Calculated properties

Task: estimate the MACE-MPA-0 (machine-learned potential) result for CdCu2Sr2O2S2 in I4/mmm.
Answer: volume 18 Å³ per atom

Task: estimate the LDA result for MoTi5Sb2 in P-4m2.
Answer: density of states within about 0.2 eV of the Fermi level 1.466 states/eV per atom

Q: What does HISS give for pyrite-type stannic oxide in Pa-3?
A: The computed band gap is 4.1 eV.
Experimentally, SnO2 (P42/mnm) has a band gap of 3.47 eV (298 K).

Q: What does r2SCAN give for Pt2HfMg in Fm-3m?
A: The volume is 17 Å³ per atom.

Task: estimate the r2SCAN result for Pd2BaP2 in P4/mmm.
Answer: resistivity at 300 K 18 μΩ cm

Task: estimate the PBEsol result for Sn2AsS in R-3m (-3.6% uniaxial strain along [11-20], other dimensions held).
Answer: mean distance to the nearest neighbour 2.804 Å, shortest distance from Sn to its first shell of neighbours 2.802 Å and longest distance from Sn to its first shell of neighbours 2.885 Å

Q: What does N12 give for AlCd2AuSe4 in I-42m?
A: The elastic constant C13 is 47.95 GPa, the elastic constant C33 is 69.07 GPa, the elastic constant C44 is 22.51 GPa, the Poisson's ratio (Hill average) is 0.363, the longitudinal speed of sound in a polycrystal is 3.582 km/s and the transverse speed of sound in a polycrystal is 1.662 km/s.

Task: estimate the rVV10 result for Cu2ZrCl6 in R-3.
Answer: lowest optical phonon at the zone centre (negative if imaginary) 50.92 cm⁻¹